Computed values

When a sheet of Mo2SeSTe2 is calculated with PBEsol, the conduction-band effective mass is 0.74 m_0. When the (010) face of TiSiO4 (space group No. 65) (film 12.7 angstroms in thickness) is calculated with PBE, the theoretical smallest valence-to-conduction band gap at the same k-point is 1.117 eV. We ran MACE-MPA-0+D3(BJ) (machine-learned potential) on CdZn5S4Te2 (space group Cm) and found that its volume is 22.9 A^3/atom. When the (110) surface of FeCoB (space group Fmmm) (3.6 Å film) is calculated with PBEsol, the DOS within ~0.2 eV of E_F is 0.822 states/eV per atom, the spin polarization around the Fermi energy is -44.32 % and the maximum atom-resolved spin moment is 2.341 μ_B. When the (010) face of ordered Ge0.5Si0.5O2 (space group No. 14) (film 4.3 angstroms in thickness) is calculated with PBEsol, the ionization potential (IP) is 8.69 eV. When the (100) face of ordered Hf0.5Ti0.5Si (space group No. 31) (film 5.5 angstroms in thickness) is calculated with PBE, the E_vac − E_F is 4.00 eV. When Zn replacing In (Zn_In) in ordered In0.25Ga0.75Se (space group No. 156) (substitution level 1/4) is calculated with LDA (remark: doubtful: it includes the strain energy of another functional's geometry), the ΔE_sub is 0.52 eV. We ran LDA on a (110)-oriented slab of GaSb (thickness ≈ 9 Å) and found that its a is 4.276 angstrom, its length of lattice vector b is 6.048 angstrom, its mean NN distance is 2.613 angstrom and its geometric thickness (center to center of the outermost atoms) is 7.024 angstrom. When the (001) face of Al (space group No. 225) (film 10.0 angstroms in thickness) is calculated with r2SCAN+D3(BJ), the surface formation energy is 1.34 J m⁻². Measurements on Al (fcc, Fm-3m) find a mean surface energy of 1.169 J/m² (polycrystal, ultrasonic measurement). We ran HSE03 on a neutral Mo antisite on the Te site (Mo_Te) in ordered MoS1.5Te0.5 (space group No. 156) (calculated in a cell of 24 atoms) and found that its theoretical highest occupied to lowest unoccupied eigenvalue gap is 0.000 eV, its net magnetic moment of the simulation cell (spin only) is 2 μ_B and its maximum atom-resolved spin moment is 2.008 μ_B. We ran PW91 on the (11-20) face of HgCdSeTe (space group No. 160) (film 6.8 angstroms in thickness) and found that its ionization potential (IP) is 5.18 eV. We ran PBE on In2ZnTe2Se2 (space group No. 42) (remark: doubtful: it includes the strain energy of another functional's geometry) and found that its formation energy referenced to the I-42m phases of ZnIn2Se4 and ZnIn2Te4 is 10.12 meV per atom.